1. reaction AlH2(Me-amd)* → AlH(Me-amd)* + H* on Al-terminated NiAl(100), Me-amd: N,N'-dimethylacetamidinate: RPBE//rev-vdW-DF2 (remark: this method puts whole depositions too far uphill) ΔE_rxn (species adsorbed separately) 0.02 eV
2. Os_1 on clean InP(110): r²SCAN+rVV10 (remark: this method missed its lab check on metal adatoms; a lower site may have been missed; one such structure, met by chance) E_ads relative to the isolated atom, incorporated or surface-restructured configuration -5.180 eV
3. outward N diffusion at stepped Ir(211), the most weakly bound atom of an adsorbed layer of 5.5 N atoms/nm² (4 per cell), with the others left on the surface, from its most stable site up to 2.15 Å deep to that on the surface: RPBE on rescaled rev-vdW-DF2 geometries (remark: not checked against measurements) overall classical barrier height (ZPE excluded) 0.35 eV
4. hydroxylated α-cristobalite SiO2(101) with 4.9 single silanols per nm², etch step (*O)3SiF + HF(g) + NH3(g) → (*O)2SiF2 + *OH + NH3(g) (HF breaking the Si-O back bond, with NH3 as the proton's relay), 1.63 nm² cell: rev-vdW-DF2//r²SCAN+rVV10 (remark: r2SCAN+rVV10 missed its lab check on barriers) activation energy from the adsorbed state 1.26 eV, transition-state energy vs. reactants at infinite separation -0.36 eV, reverse activation energy from an intermediate 0.35 eV
5. homogeneous gas reaction AlH(CH3)2 + F → Al(CH3)2 + HF (abstraction by F): ωB97X-D3(BJ) change in entropy from reactants to products at 298 K and 1 bar 9.0 J/(mol K), ZPE correction to ΔH_rxn 5.3 kJ/mol
6. HZO (HfZrO4) in Pc, No. 7, defect pair of a F dopant on an O site and a Ga dopant on a Hf site, polar orthorhombic phase, Hf and Zr in alternate (001) planes, charge +1, spin 1/2, on the O site with 2 Hf and 1 Zr at a mean 2.11 Å, about C1 symmetry, nucleus: Ga with 5 O at 1.89 to 2.05 Å, part of the defect, 2.02 Å from the atom with the most spin: r²SCAN on HSE06 geometries (remark: a lower, rearranged state exists) CQ(⁶⁹Ga) -14.9 MHz, N↑ − N↓ in the atom's Voronoi cell -0.009 electrons
7. bare β-Ga2O3(010), Si atom (in Cl2HSi; bonded to H and 2 Cl, and to O of the surface) of reacted SiHCl3 (split into Cl2HSi (on Ga and O) and Cl (on Ga)), coverage 0.73 per nm²: HSE06 ΔSCF on r²SCAN+rVV10 geometries (remark: not checked against measurements; the surface is metastable, as it has a lower form; other products may be lower) ΔEb(Si 2p3/2) relative to the Si site with bonds to H and 3 Cl in an isolated SiHCl3 molecule -0.37 eV
8. β-Si3N4(0001) terminated with 6.0 NH2 and 6.0 NH groups per nm², reaction N-SiH2(NHtBu)* + NH2 → N-SiH2(NH2)* + NHtBu (ligand's substitution by a radical; following N-H* + SiH2(NHtBu)2 → N-SiH2(NHtBu)* + tBuNH2; the grafted Si is bonded to one NH of the surface), 1.50 nm² cell: transition-state theory on HSE06-D3(BJ)//r²SCAN+rVV10 with a CCSD(T) cluster correction (remark: not checked against measurements; a barrierless path may exist) lg(r/s⁻¹) per free surface site, gas → TS, 1 Torr, 100 °C 0.9, lg(r/s⁻¹) per free surface site, gas → TS, 1 Torr, 200 °C 1.1, lg(r/s⁻¹) per free surface site, gas → TS, 1 Torr, 300 °C 1.3, lg(r/s⁻¹) per free surface site, gas → TS, 1 Torr, 400 °C 1.5, log10 of the rate coefficient in s⁻¹ for crossing the barrier from the path's starting point at 100 °C 9.2